{"formula": "4H-SiC", "case": "interstitial Ni (Ni_i), 4H polytype, charge +2, spin 1, about C3v symmetry, nucleus: C with 4 Si at 1.91 to 1.95 Å and 1 Ni at 2.26 Å, 2.26 Å from the atom with the most spin, mean of 3 alike", "xc": "PBEsol on HSE06 geometries", "A_iso(¹³C) [MHz]": 17.8, "¹³C anisotropic hyperfine parameter b (A∥ = a + 2b) [MHz]": 5.61, "Voronoi spin population of the atom [electrons]": 0.097}